Task: estimate the GGA-PBEsol result for $\mathrm{Te_{Bi}}$ in IrAgBi$_2$O$_8$ in P2/m (site fraction 1/4).
Answer: energy of substitution -0.11 eV

Q: What does r²SCAN give for a (10$\bar{1}$0)-oriented NaYTl$_2$Cl$_6$ surface in R$\bar{3}$ (t$_{film}$ = 8.7 Å)?
A: The ionization energy is 6.62 eV.

Q: What does r²SCAN+D4 give for a (11$\bar{2}$0)-oriented ordered In$_{0.5}$Ga$_{0.5}$P surface in P3m1 (t$_{film}$ = 8.0 Å) (remark: doubtful: it includes the strain energy of another functional's geometry)?
A: The surface energy σ is 0.75 J/m².

Q: What does HSE give for $\mathrm{Si_{Sn}}^{0}$ (site 2 of 2) in SnSi$_5$ in P3m1 (tin-rich, 36 atoms/cell) (remark: doubtful: it includes the strain energy of another functional's geometry)?
A: The ΔE$_f$ is -0.83 eV.

Q: What does r²SCAN+rVV10 give for a nanosheet of RhGaSe$_3$ in P2$_1$/m (layer count 3)?
A: The ionization energy is 5.72 eV.

Q: What does HSE give for a (0001)-oriented film of Mg$_4$PdZn$_2$ (film thickness ~7 Å, plane indexed on the ordered lattice, Li replacing the outermost Mg atoms)?
A: The work function φ is 3.15 eV.

Q: What does GGA-PBEsol give for $\mathrm{Br_{O}}$ (site 3 of 4) in Zn$_3$Ta$_2$O$_8$ in C2/c (site fraction 1/16)?
A: The energy of substitution is 4.70 eV.

Task: estimate the GGA-PBEsol result for $\mathrm{Va_{Ag}}^{0}$ in AgZn$_4$ in C2/m (simulation box of 30 atoms).
Answer: DOS near E$_F$ (about ±0.4 eV) 0.280 states/eV per atom

Q: What does GW (G0W0@HSE06) give for a neutral Si vacancy (4-fold site) in Si6C5Ge in C222 (48-atom cell) (remark: doubtful: the step to a band edge, which was taken from another method's bands, may not hold here)?
A: The calculated max. energy gap near E$_F$ is 0.732 eV and the calculated energy gap between occupied and unoccupied states is 0.732 eV.

Task: estimate the r²SCAN+rVV10 result for Ge$_2$Si$_2$C in Cm.
Answer: cell volume per atom 16.7 Å³ per atom

Q: What does HISS give for a (001)-oriented Ta$_2$Pt$_4$Ni$_3$ surface in C2/m (t$_{film}$ = 22.6 Å)?
A: The calculated VBM–CBM gap is 0.00 eV.

Q: What does rev-vdW-DF2 give for the (100) surface of LaNbMnGe2 in I-4m2 (4.0 Å film)?
A: The DOS near E$_F$ (about ±0.2 eV) is 0.939 states/eV per atom, the spin polarization ratio near the Fermi energy is -7.67 % and the largest atomic spin magnetic moment is 2.022 μ_B.

Q: What does OFR2 give for ScRhGa$_5$ in P4/mmm?
A: The DOS near E$_F$ (about ±0.4 eV) is 0.301 states/eV per atom.

Q: What does HSEsol give for $\mathrm{Hf_{Mg}}$ in spinel MgV$_2$O$_4$ (site fraction 1/4) (remark: not the ground state)?
A: The net magnetic moment of the simulation cell (spin only) is 18 μ_B and the largest atomic spin magnetic moment is 2.274 μ_B.

Task: estimate the TASK result for AlVO$_3$ in C2/m.
Answer: net spin moment 0.40 μB/atom

Q: What does r²SCAN give for $\mathrm{Mn_{Fe}}$ in FeAsO$_4$ in C2 (site fraction 1/4)?
A: The net magnetic moment of the simulation cell (spin only) is 1 μ_B and the largest atomic spin magnetic moment is 3.893 μ_B.

Q: What does r²SCAN+rVV10 give for a neutral Ni vacancy (next to 8 Al, 2 Ni and 2 Pt) in TiPtNi3Al5 in P1 (30-atom cell, from the pure elements) (remark: doubtful: it includes the strain energy of another functional's geometry)?
A: The ΔE$_f$ is 1.16 eV.

Q: What does HSE give for Ca2PtAu in Fm-3m?
A: The DOS near E$_F$ (about ±0.4 eV) is 0.389 states/eV per atom.

Task: estimate the PBEsol+DMFT result for γ-MnO$_2$ in C2/m (remark: not the ground state).
Answer: max. long-lived d moment (PM state) 2.906 μ_B and largest instantaneous d-shell magnetic moment 3.115 μ_B

Q: What does r²SCAN+SOC give for CaLaPdAu in F-43m?
A: The DOS near E$_F$ (about ±0.2 eV) is 0.577 states/eV per atom and the ⟨v$_F$⟩ is 5.460 10⁵ m/s.

Task: estimate the HSE result for $\mathrm{Mn_{Cr}}$ in Ti$_2$Cr$_2$AlC$_3$ MAX phase (25% Mn-doped).
Answer: DOS near E$_F$ (about ±0.4 eV) 0.166 states/eV per atom, spin polarization ratio near the Fermi energy -3.56 %, net magnetic moment of the simulation cell (spin only) 9.514 μ_B and largest atomic spin magnetic moment 2.724 μ_B

Q: What does DD-RSH-CAM give for $\mathrm{Se_{S}}$ (site 1 of 4) in ordered In$_{0.75}$Ga$_{0.25}$S in P2/m (site fraction 1/16)?
A: The calculated max. energy gap near E$_F$ is 2.425 eV and the calculated energy gap between occupied and unoccupied states is 2.425 eV.

Q: What does N12 give for MnCrCo$_2$Ge$_2$ in C2/m?
A: The DOS near E$_F$ (about ±0.4 eV) is 0.955 states/eV per atom, the spin polarization ratio near the Fermi energy is -7.76 % and the largest atomic spin magnetic moment is 2.688 μ_B.

Task: estimate the HSE12s result for a (100)-oriented Ru$_2$CuAl$_3$ surface in P4/nmm (t$_{film}$ = 6.3 Å).
Answer: DOS near E$_F$ (about ±0.2 eV) 0.356 states/eV per atom